With r²SCAN+rVV10, we obtain for BaP₅ [P2₁/m] an electron occupation of the 5p subshell per barium atom of 6.0, an occupied Ba 5p band center relative to the Fermi level of -12.84 eV, an electron occupation of the 3p subshell per phosphorus atom of 3.6 and an occupied P 3p band center relative to the Fermi level of -3.68 eV.
With r²SCAN, we obtain for Sc₃Cu₂Ag [P4/mmm] an electron occupation of the 3d subshell per scandium atom of 1.9, an occupied Sc 3d band center relative to the Fermi level of -1.83 eV, an electron occupation of the 3d subshell per copper atom of 9.7, an occupied Cu 3d band center relative to the Fermi level of -3.36 eV, an electron occupation of the 4d subshell per silver atom of 9.7 and an occupied Ag 4d band center relative to the Fermi level of -5.38 eV.
Calculations on PtSi [P6₃/mmc] with r²SCAN yield an electron occupation of the 5d subshell per platinum atom of 8.9, an occupied Pt 5d band center relative to the Fermi level of -4.77 eV, an electron occupation of the 3p subshell per silicon atom of 2.7 and an occupied Si 3p band center relative to the Fermi level of -4.64 eV.
With r²SCAN+rVV10, we obtain for Y₃Ag₄InS₈ [R-3m] an electron occupation of the 3p subshell per sulfur atom of 4.8 and a normalized first moment of the occupied S 3p projected density of states about the VBM of -2.70 eV.
Calculations on Cs₂HF [R-3m] with r²SCAN+rVV10 yield an electron occupation of the 5p subshell per cesium atom of 5.9, a normalized first moment of the occupied Cs 5p projected density of states about the VBM of -7.90 eV, an electron occupation of the 1s subshell per hydrogen atom of 1.6, a normalized first moment of the occupied H 1s projected density of states about the VBM of -0.09 eV, an electron occupation of the 2p subshell per fluorine atom of 5.8 and a normalized first moment of the occupied F 2p projected density of states about the VBM of -3.03 eV.
With r²SCAN, we obtain for Sr₄Ti₃IrO₁₂ [P4/m] an electron occupation of the 3d subshell per titanium atom of 2.0, a normalized first moment of the occupied Ti 3d projected density of states about the VBM of -4.31 eV, an electron occupation of the 5d subshell per iridium atom of 6.6, a normalized first moment of the occupied Ir 5d projected density of states about the VBM of -3.78 eV, an electron occupation of the 2p subshell per oxygen atom of 5.1 and a normalized first moment of the occupied O 2p projected density of states about the VBM of -3.50 eV.
With r²SCAN, we obtain for Sr₂Ag₄Sn₃Ge [P-4m2] an electron occupation of the 4d subshell per silver atom of 9.8, an occupied Ag 4d band center relative to the Fermi level of -5.12 eV, an electron occupation of the 5s subshell per tin atom of 1.6, an occupied Sn 5s band center relative to the Fermi level of -7.32 eV, an electron occupation of the 5p subshell per tin atom of 3.3 and an occupied Sn 5p band center relative to the Fermi level of -2.31 eV.
Calculations on C₁₀H₂₂I₂N₁₀NiS₂ [P-1] with r²SCAN+rVV10 yield an electron occupation of the 1s subshell per hydrogen atom of 0.6, a normalized first moment of the occupied H 1s projected density of states about the VBM of -7.11 eV, an electron occupation of the 3p subshell per sulfur atom of 3.8, a normalized first moment of the occupied S 3p projected density of states about the VBM of -3.30 eV, an electron occupation of the 5p subshell per iodine atom of 5.7 and a normalized first moment of the occupied I 5p projected density of states about the VBM of -0.63 eV.